crystal & symmetry & theory & V/N [Å^3/atom] \\
\hline
calcium magnesium selenide (Ca$_3$MgSe$_4$) & Pm-3m, cubic & DFT-PBEsol & 24.2 \\
In3Ga9Te2SeS9 & P31m & MACE-MPA-0+D3(BJ) (machine-learned potential) & 24.9 \\
Hg$_2$Zn$_3$SeTe$_4$ & Imm2, orthorhombic & DFT (LDA) & 28.4 \\
CaSn$_3$Se$_2$S$_2$ & P4/mmm, tetragonal & vdW-DF-C09 & 25.6 \\